compound & symmetry & system & theory & remark & result \\
\hline
cubic iron monoaluminide & Pm$\bar{3}$m & under uniaxial tension along [100], all other stress components relaxed & GGA-PBEsol & past the first instability in r2SCAN & true stress in tension at 17.5% strain 16.2 GPa \\
WC & P-6m2 & WC-type structure, under a constant hydrostatic pressure of 4 GPa, in tension along [0001], other stresses relaxed, stress and strain counted from the hydrostatic state & r²SCAN & - & true stress in tension at 1% strain 9.44 GPa; true stress in tension at 2.5% strain 22.7 GPa; true stress in tension at 5% strain 42.4 GPa; true stress in tension at 7.5% strain 59.3 GPa; true stress in tension at 10% strain 73.8 GPa; true stress in tension at 12.5% strain 86.0 GPa \\
tetragonal pentamolybdenum trisilicide & I4/mcm & W$_{5}$Si$_{3}$ prototype, [001] tensile loading, all other stresses zero & GGA-PBEsol & past the first instability in r2SCAN & true stress in tension at 25% strain 30.0 GPa; true stress in tension at 27.5% strain 30.4 GPa; true stress in tension at 30% strain 30.8 GPa; true stress in tension at 32.5% strain 31.1 GPa; true stress in tension at 35% strain 31.4 GPa; true stress in tension at 37.5% strain 31.5 GPa \\
ZrN & Fm-3m & under a constant hydrostatic pressure of 4 GPa, in tension along [111], other stresses relaxed, stress and strain counted from the hydrostatic state & r²SCAN & - & true stress in tension at 1% strain 3.35 GPa; true stress in tension at 2.5% strain 8.41 GPa; true stress in tension at 5% strain 16.7 GPa; true stress in tension at 7.5% strain 25.0 GPa; true stress in tension at 10% strain 33.4 GPa; true stress in tension at 12.5% strain 41.4 GPa \\
trigonal silicon nitride & P31c & α-Si$_{3}$N$_{4}$-type, tension along [10$\bar{1}$0] under uniaxial stress & RPBE & - & true stress in tension at 1% strain 3.34 GPa; true stress in tension at 2.5% strain 8.39 GPa; true stress in tension at 5% strain 16.8 GPa; true stress in tension at 7.5% strain 24.9 GPa; true stress in tension at 10% strain 32.7 GPa; true stress in tension at 12.5% strain 39.5 GPa \\
Sn & I41/amd & white-tin-type structure, in tension along [001], other stresses relaxed & GGA-PBEsol & past the first instability in r2SCAN & true stress in tension at 17.5% strain 5.04 GPa; true stress in tension at 20% strain 4.88 GPa \\
cubic silver & Fm$\bar{3}$m & under uniaxial tension along [100], all other stress components relaxed & GGA-PBEsol & past the first instability in r2SCAN & true stress in tension at 12.5% strain 8.48 GPa; true stress in tension at 15% strain 10.1 GPa; true stress in tension at 17.5% strain 11.6 GPa; true stress in tension at 20% strain 13.0 GPa; true stress in tension at 22.5% strain 14.0 GPa; true stress in tension at 25% strain 14.9 GPa \\
cubic gallium antimonide & F$\bar{4}$3m & uniaxial tension along [100] superimposed on a constant hydrostatic tensile stress of 2 GPa, other stress components relaxed, stress and strain relative to the hydrostatic state & r²SCAN & - & true stress in tension at 1% strain 0.61 GPa; true stress in tension at 2.5% strain 1.54 GPa; true stress in tension at 5% strain 3.11 GPa; true stress in tension at 7.5% strain 4.68 GPa; true stress in tension at 10% strain 6.15 GPa; true stress in tension at 12.5% strain 7.49 GPa \\
cubic ruthenium monosilicide & Pm$\bar{3}$m & stretched along [111] with all other stress components relaxed to a constant 4 GPa hydrostatic pressure, stress and strain in excess of their hydrostatic values & r²SCAN & - & true stress in tension at 1% strain 2.26 GPa; true stress in tension at 2.5% strain 5.72 GPa; true stress in tension at 5% strain 10.9 GPa; true stress in tension at 7.5% strain 15.1 GPa \\
cubic cobalt & Fm$\bar{3}$m & under uniaxial tension along [111], all other stress components relaxed & GGA-PBEsol & past the first instability in PBEsol & true stress in tension at 27.5% strain 41.0 GPa; true stress in tension at 30% strain 40.6 GPa; true stress in tension at 32.5% strain 40.0 GPa \\
tetragonal barium titanate & P4mm & tetragonal perovskite, uniaxial tension along [111], other stresses relaxed & GGA-PBEsol & in r2SCAN the structure is unstable, or nearly so, even before it's strained & true stress in tension at 10.3% strain 13.6 GPa; true stress in tension at 10.6% strain 13.4 GPa; true stress in tension at 10.9% strain 13.3 GPa; true stress in tension at 11.2% strain 13.5 GPa; true stress in tension at 12.5% strain 13.6 GPa; true stress in tension at 12.8% strain 13.6 GPa \\
cubic cadmium telluride & F$\bar{4}$3m & under uniaxial tension along [221], all other stress components relaxed & r²SCAN & - & true stress in tension at 1% strain 0.45 GPa; true stress in tension at 2.5% strain 1.11 GPa; true stress in tension at 5% strain 2.19 GPa; true stress in tension at 7.5% strain 3.18 GPa; true stress in tension at 10% strain 4.04 GPa; true stress in tension at 12.5% strain 4.74 GPa \\
hexagonal Ti$_{2}$AlN & P6$_{3}$/mmc & MAX phase, tensile loading along [2$\bar{1}$$\bar{1}$0] under uniaxial-stress conditions & GGA-PBEsol & past the first instability in r2SCAN & true stress in tension at 20% strain 32.3 GPa; true stress in tension at 22.5% strain 33.9 GPa; true stress in tension at 25% strain 34.9 GPa; true stress in tension at 27.5% strain 33.8 GPa \\
CoAl & Pm-3m & in tension along [100], other stresses relaxed & GGA-PBEsol & - & true stress in tension at 1% strain 1.98 GPa; true stress in tension at 2.5% strain 4.45 GPa; true stress in tension at 5% strain 7.74 GPa; true stress in tension at 7.5% strain 10.6 GPa; true stress in tension at 10% strain 13.0 GPa; true stress in tension at 12.5% strain 14.5 GPa \\
rhombohedral gallium oxide & R$\bar{3}$c & corundum phase, under uniaxial tensile stress in the [0001] direction & GGA-PBEsol & past the first instability in r2SCAN & true stress in tension at 12.5% strain 33.8 GPa; true stress in tension at 15% strain 39.5 GPa; true stress in tension at 17.5% strain 44.2 GPa; true stress in tension at 20% strain 46.6 GPa; true stress in tension at 20.7% strain 46.5 GPa; true stress in tension at 21.2% strain 46.5 GPa \\
hexagonal gallium phosphide & P6$_{3}$mc & B4 structure, tensile axis ∥ [0001], uniaxial stress state & RPBE & - & true stress in tension at 13.8% strain 12.5 GPa; true stress in tension at 15% strain 12.5 GPa; true stress in tension at 16.2% strain 12.0 GPa; true stress in tension at 17.5% strain 11.4 GPa \\
cubic hafnium nitride & Fm$\bar{3}$m & under uniaxial tension along [111], all other stress components relaxed & r²SCAN & past the first instability in r2SCAN & true stress in tension at 50% strain 96.4 GPa \\
cubic barium fluoride & Fm$\bar{3}$m & cubic fluorite phase, [100] tensile loading, zero lateral and shear stresses & r²SCAN & - & true stress in tension at 15% strain 10.9 GPa \\
tetragonal zirconia & P4$_{2}$/nmc & tetragonal structure, [110] uniaxial tensile stress, remaining stresses relaxed to zero & RPBE & past the first instability in r2SCAN & true stress in tension at 20% strain 53.4 GPa; true stress in tension at 22.5% strain 57.6 GPa; true stress in tension at 25% strain 61.5 GPa; true stress in tension at 27.5% strain 64.7 GPa; true stress in tension at 30% strain 67.9 GPa; true stress in tension at 32.5% strain 70.0 GPa \\
ruthenium & P6$_{3}$/mmc & ordered alloy with In substituting for 1 of 16 Ru atoms, Ru$_{15}$In (P$\bar{6}$m2), uncharged cell, stretched in the [0001] direction with all other strains free to relax & r²SCAN & run without spin, though a magnetic state lies lower at the highest stress & true stress in tension at 1% strain 4.59 GPa; true stress in tension at 2.5% strain 11.0 GPa; true stress in tension at 5% strain 20.1 GPa; true stress in tension at 7.5% strain 26.6 GPa; true stress in tension at 10% strain 29.3 GPa; true stress in tension at 12.5% strain 29.9 GPa \\
orthorhombic phosphorus & Cmce & black phosphorus structure, a < c < b, uniaxial tension along [010], other stresses relaxed & rev-vdW-DF2 & - & true stress in tension at 1% strain 0.50 GPa; true stress in tension at 2.5% strain 1.13 GPa; true stress in tension at 5% strain 1.88 GPa \\
W & Im-3m & ordered alloy with Se on 1 of 16 W sites, neutral W15Se cell of symmetry Pm-3m, in tension along [100], other stresses relaxed & RPBE & - & true stress in tension at 14% strain 22.9 GPa; true stress in tension at 15% strain 22.8 GPa; true stress in tension at 16.2% strain 22.1 GPa; true stress in tension at 17.5% strain 20.8 GPa \\
Si & P63/mmc & hexagonal-diamond structure, in tension along [10-10], other stresses relaxed & RPBE & - & true stress in tension at 15% strain 17.4 GPa; true stress in tension at 17.5% strain 18.4 GPa; true stress in tension at 20% strain 18.7 GPa; true stress in tension at 22.5% strain 18.8 GPa; true stress in tension at 25% strain 18.6 GPa; true stress in tension at 27.5% strain 18.1 GPa \\
tetragonal niobium trialuminide & I4/mmm & D0₂₂, [101] uniaxial-stress tension (transverse and shear stresses zero) & RPBE & - & true stress in tension at 1% strain 2.32 GPa; true stress in tension at 2.5% strain 5.50 GPa; true stress in tension at 5% strain 10.0 GPa; true stress in tension at 7.5% strain 13.6 GPa; true stress in tension at 10% strain 16.3 GPa; true stress in tension at 12.5% strain 18.1 GPa \\